Calculated properties

formula & symmetry & case & functional & remark & electron band mass [mₑ] \\
\hline
AlBN2 & P-4m2, No. 115 & biaxially strained by +2% in the (110) plane & GGA-PBE & doubtful & 0.42 \\